When CaBiReO6 in No. 113 is calculated with r2SCAN meta-GGA, the D_calc is 6.37 g/cm^3, the E_compound − E_competing phases is 44 meV/atom and the cohesive energy (E_coh) is 5.24 eV per atom. We ran r²SCAN+U on Sr3FeGaO6 in No. 63 and found that its net magnetization is 0.0 Bohr magnetons per atom. We ran r2SCAN meta-GGA on Ni4Ga3Al in No. 229 and found that its shear elastic modulus is 58 GPa and its modulus of elasticity in tension is 156 GPa. We ran r2SCAN meta-GGA on the (20-3) face of Pt2Zn in No. 10 and found that its vacuum work function is 5.2 eV. We ran r2SCAN meta-GGA on LaTaO4 in No. 15 and found that its ΔHf is -3.5 eV per atom. We ran r2SCAN meta-GGA on the (001) face of Co3Ni2Pt in No. 5 and found that its vacuum work function is 5.1 eV. We ran DFT (PBEsol) on Ti5Ga2 in No. 11 and found that its net magnetization is 0.0 Bohr magnetons per atom. When Ce6SiO12 in No. 148 is calculated with r2SCAN meta-GGA (remark: the magnetic order is undecided), the net magnetization is 0.2 Bohr magnetons per atom. When the neutral Cd vacancy in Tl2Mg10Cd4InAlSe16 in No. 6 is calculated with r2SCAN meta-GGA, the ΔM_tot per vacancy is 0.00 μ_B. When RuZn3 in No. 194 is calculated with r2SCAN meta-GGA, the bulk modulus is 153 GPa. When LiBaSr2CuSc2O5Te2 in I-4m2 is calculated with the Wannier-Mott model (on r²SCAN's masses and permittivity) (remark: by the Wannier-Mott model), the calculated binding energy of the exciton associated with the optical gap is 0.17 eV. We ran r2SCAN meta-GGA on the dilute limit of Cu doping in WRe2Co in No. 63 and found that its Cu solution enthalpy is 0.00 eV, its Cu solution enthalpy at saturation is 0.00 eV, its lattice volume change per dissolved copper atom is 0.8 Å3 and its enthalpy of solution at saturation relative to that from the pure element is 0.00 eV. When Ca15Eu(O2)16 in No. 38 is calculated with r2SCAN meta-GGA, the ΔHf is -2.1 eV per atom. We ran r2SCAN meta-GGA on ScMn2Fe4Sn6 in No. 65 and found that its D_calc is 7.94 g/cm^3, its E_compound − E_competing phases is 12 meV/atom, its cohesive energy (E_coh) is 3.86 eV per atom and its electronic DOS g(EF) is 0.40 per eV per atom. When LaNbO4 (C2/c) is measured, the static permittivity is 19.3 (ceramic, at microwave frequency). When fergusonite LaNbO4 in C2/c is calculated with r2SCAN meta-GGA, the low-frequency dielectric constant is 24. When Ca3Cd2Ga9 in Immm is calculated with r2SCAN meta-GGA, the V/N is 20 A^3/atom. We ran HSE06 hybrid DFT on LiVMo2S6 in P63/mcm and found that its calculated Eg^dir is 1.46 eV. We ran r2SCAN meta-GGA on the (101) surface of LiAlC in P4/nmm (remark: perhaps lowered by a distortion) and found that its specific surface energy is 1.1 J/m^2. When Te3SO12 in P-1 is calculated with r²SCAN+D4, the V/N is 12 A^3/atom. We ran an optimally tuned hybrid with spin-orbit coupling on Mg9Hg8Br18 in No. 164 and found that its calculated Eg is 3.7 eV. When Ba10Zr4TiS20 in No. 87 is calculated with HSE06 hybrid DFT, the calculated Eg is 1.2 eV. We ran r²SCANh on Zn7Be15Ga2Te24 in No. 1 and found that its net magnetization is 0.0 Bohr magnetons per atom. We ran r²SCAN+rVV10 on GeMoAs23Te24Se23 in No. 1 and found that its ΔHf is 0.0 eV per atom. We ran r²SCAN, with faces that a learned potential relaxed and DFT didn't on Fe2RuHg in No. 132 and found that its energy of formation of a 5 nm nanocrystal based on surface slabs optimised with an ML potential instead of DFT is 0.474 eV per atom.